First-principles data

Calculations on the reaction O-H* + Ru(EtCp)2 → O-Ru(EtCp)* + EtCpH (Ru(EtCp)2 = bis(ethylcyclopentadienyl)ruthenium) at a full inhibitor layer of (dimethylamino)trimethylsilane (bound by SiMe3(NMe2) + H* → SiC3H9* + C2H7N; 0.7 per nm²) on methylated amorphous SiO2 (a model of SiOCH), with 2.8 Si-CH3 and 1.4 OH per nm² (1.45 nm² cell, gas at 10 Pa) with transition-state theory on optB88-vdW//r2SCAN+rVV10 (remark: not checked against measurements; one patch of a glass that a learned potential made; the slab may have a lower form; with estimated vibrations) yield a log10 of the net rate per site in s⁻¹ at 150 °C, ignoring competing reactions of -20.3, a log10 of the net rate per site in s⁻¹ at 250 °C, ignoring competing reactions of -15.6 and a log10 of the net rate per site in s⁻¹ at 350 °C, ignoring competing reactions of -12.5. With transition-state theory on rev-vdW-DF2//r2SCAN+rVV10, we obtain for the reaction N-H* + Ta(NtBu)(NMe2)3 → N-Ta(NtBu)(NMe2)2* + HNMe2 (Ta(NtBu)(NMe2)3 = (tert-butylimido)tris(dimethylamido)tantalum) on a-Si3N4 with an areal density of 4.3 per nm² for NH2 and 4.3 per nm² for NH (1.16 nm² supercell, gas pressure 10 Pa) (remark: this method missed its lab check on sticking probabilities; crowded by its periodic images; its edge-sharing tetrahedra may be unusually reactive; one patch of a glass that a learned potential made; the slab has a lower form) a log10 of the net rate per site in s⁻¹ at 150 °C, ignoring competing reactions of 0.8, a log10 of the net rate per site in s⁻¹ at 250 °C, ignoring competing reactions of -0.2, a log10 of the net rate per site in s⁻¹ at 350 °C, ignoring competing reactions of -0.9 and a log10 of the net rate per site in s⁻¹ at 450 °C, ignoring competing reactions of -1.3.